DFT results

Crystal & System & Theory & Remark & Adsorption energy of the pre-reaction complex (negative if exothermic) [eV] \\
\hline
NH$_2$/NH-terminated β-Si$_3$N$_4$(0001) (6.0 NH$_2$/nm², 6.0 NH/nm²) & etch step (*N)ZrF3 + HF(g) → *NH + ZrF4(g) (HF breaking the last Zr-N back bond; once the site has reacted with 2 HF; Zr in place of the reacting Si atom; the site also has a dative bond to *NH2), in-plane cell area of 1.50 nm² & RPBE//r2SCAN+rVV10 & not checked against measurements & -0.55 \\